Simulation summary

crystal  case  functional  remark  dissociation energy at 0 K [eV]
anion dissociation (CFI₃⁻ → CFI₂ + I⁻, gas phase)  -  ωB97M-V//ωB97X-D3(BJ)  not checked against measurements  0.74
fragmentation of gaseous IrO₂(OH)₂⁺ to IrO(OH)₂⁺ and a neutral O atom  -  ωB97M-V//ωB97X-D3(BJ)  not checked against measurements; unsure, as CCSD(T) disagrees  2.72
the gas-phase dissociation PbCl3⁺ → PbCl2 + Cl⁺  -  ωB97M-V//ωB97X-D3(BJ)  not checked against measurements  4.84
bond cleavage in gaseous GaCl₂(AsH₃)⁻ yielding GaCl(AsH₃)⁻ and a neutral Cl atom  -  ωB97M-V//ωB97X-D3(BJ)  not checked against measurements  4.92
gas-phase dissociation BCl2(OiPr)⁺ → BCl(OiPr) + Cl⁺  -  ωB97M-V//ωB97X-D3(BJ)  not checked against measurements  7.85
fragmentation of gaseous AlH(SH)⁺ to Al(SH)⁺ and a neutral H atom  -  ωB97M-V//ωB97X-D3(BJ)  not checked against measurements  3.18
gas-phase dissociation TiCpBr3⁺ → TiCpBr2⁺ + Br  -  ωB97M-V//ωB97X-D3(BJ)  not checked against measurements  1.24
gas-phase dissociation ZrF4(NCMe)⁻ → ZrF3(NCMe) + F⁻  NCMe: acetonitrile  ωB97M-V//ωB97X-D3(BJ)  not checked against measurements  4.05
anion dissociation (Re(O)H⁻ → ReO + H⁻, gas phase)  -  ωB97M-V//ωB97X-D3(BJ)  not checked against measurements; a ground state's spin is unsure; lacks the spin-orbit correction  3.82
anion dissociation (TiI₄⁻ → TiI₃ + I⁻, gas phase)  -  ωB97M-V//ωB97X-D3(BJ)  not checked against measurements; unsure, as CCSD(T) disagrees  2.64
gas-phase dissociation MoCl3(NMe2)⁻ → MoCl2(NMe2) + Cl⁻  -  ωB97M-V//ωB97X-D3(BJ)  not checked against measurements  2.06
fragmentation of gaseous SiOCl(OH)⁺ to SiO(OH)⁺ and a neutral Cl atom  -  ωB97M-V//ωB97X-D3(BJ)  not checked against measurements  3.14
the gas-phase dissociation Mg(SiH3)Cl⁻ → MgCl + SiH3⁻  -  ωB97M-V//ωB97X-D3(BJ)  not checked against measurements  1.92
the gas-phase dissociation Ni(OH)(acac)⁻ → Ni(acac) + OH⁻  acac: acetylacetonato  ωB97M-V//ωB97X-D3(BJ)  not checked against measurements  2.97
gas-phase dissociation HfCl3(OiPr)⁻ → HfCl3⁻ + OiPr  -  ωB97M-V//ωB97X-D3(BJ)  not checked against measurements  4.74
fragmentation of gaseous SiCl₃(NCO)⁺ to SiCl₂(NCO)⁺ and a neutral Cl atom  -  ωB97M-V//ωB97X-D3(BJ)  not checked against measurements  1.20
gas-phase dissociation GaCl2(NHtBu)⁺ → GaCl2⁺ + NHtBu  -  ωB97M-V//ωB97X-D3(BJ)  not checked against measurements; the ion is at best metastable  2.93
gas-phase dissociation MgMe2⁺ → MgMe + CH3⁺  -  ωB97M-V//ωB97X-D3(BJ)  not checked against measurements  4.20
the gas-phase dissociation ZrCl3⁻ → ZrCl2 + Cl⁻  -  ωB97M-V//ωB97X-D3(BJ)  not checked against measurements; a ground state's spin is unsure  3.10
anion dissociation (SeCl₄⁻ → SeCl₃ + Cl⁻, gas phase)  -  ωB97M-V//ωB97X-D3(BJ)  not checked against measurements  1.87
gas-phase dissociation HfCl3(OMe)⁺ → HfCl3 + OCH3⁺ (rearranged)  -  ωB97M-V//ωB97X-D3(BJ)  not checked against measurements  1.90
removal of one neutral NH₂ fragment from the free CoCl₂(NH₂)⁻ ion to leave CoCl₂⁻  -  ωB97M-V//ωB97X-D3(BJ)  not checked against measurements  2.33
gas-phase dissociation Zr(OMe)3⁻ → Zr(OMe)2⁻ + OCH3  -  ωB97M-V//ωB97X-D3(BJ)  not checked against measurements  4.71
reaction InCl₂(NH₃)⁺(g) → InCl(NH₃)(g) + Cl⁺(g)  -  ωB97M-V//ωB97X-D3(BJ)  not checked against measurements  8.35
fragmentation of gaseous MoSCl₃⁺ to MoSCl₂⁺ and a neutral Cl atom  -  ωB97M-V//ωB97X-D3(BJ)  not checked against measurements  3.73
gas-phase dissociation TaCl2(OEt)⁻ → TaCl(OEt) + Cl⁻  -  ωB97M-V//ωB97X-D3(BJ)  not checked against measurements; a ground state's spin is unsure; spin-contaminated  1.85
bond cleavage in gaseous CrOCl₄⁻ yielding CrOCl₃⁻ and a neutral Cl atom  -  ωB97M-V//ωB97X-D3(BJ)  not checked against measurements; far from the other functionals  1.23
bond cleavage in gaseous TaFCl⁻ yielding TaCl⁻ and a neutral F atom  -  ωB97M-V//ωB97X-D3(BJ)  not checked against measurements; includes a large, rough spin-orbit shift; a ground state's spin is unsure  6.93
the gas-phase dissociation nPrCOOH⁺ (rearranged) → CH2C(O)OH + C2H5⁺  parent molecule: butyric acid  ωB97M-V//ωB97X-D3(BJ)  not checked against measurements  2.29
gas-phase dissociation TeMe(vinyl)⁺ → Te(vinyl) + CH3⁺  -  ωB97M-V//ωB97X-D3(BJ)  not checked against measurements  4.25
the gas-phase dissociation Co(CO)(NO)(OH2)⁻ (in loosely held pieces) → Co(CO)(OH2) + NO⁻  -  ωB97M-V//ωB97X-D3(BJ)  not checked against measurements; spin-contaminated  2.58
gas-phase dissociation Rh(acac)(chd)⁺ → Rh(acac) + chd⁺  acac: acetylacetonato, chd: 1,3-cyclohexadiene  ωB97M-V//ωB97X-D3(BJ)  not checked against measurements; a ground state's spin is unsure; spin-contaminated  3.91